First-principles data

Formula  Space group  Case  Functional  DOS near E_F (about ±0.2 eV) [states/eV per atom]  Mean Fermi speed [10⁵ m/s]  Average in-plane stress (σ_xx + σ_yy)/2 (tensile > 0) [GPa]
Pd2CuSn  I4/mmm  -3% biaxial strain in the (010) plane  r²SCAN  0.333  9.357  -3.384